{"compound": "GaAl₃Sb₂As₂", "space_group": "#6", "method": "HSE06", "remark": "doubtful: it includes the strain energy of another functional's geometry", "mixing energy relative to GaAl₃Sb₄ and GaAl₃As₄ in the Pm structure [meV per atom]": 24.99}